DFT results

Y4NiGa3 [Imm2], on the lattice of Y4PtGa3 by r2SCAN -> nearest-neighbor distance averaged over all atoms 2.800 Å, mean Ni-site bond distance (CN = 9) 2.928 Å
Cr₂Au₃Cu [P4/mmm] by PET-OMat-S (machine-learned potential) (remark: not the ground state) -> volume 16.2 Å^3/atom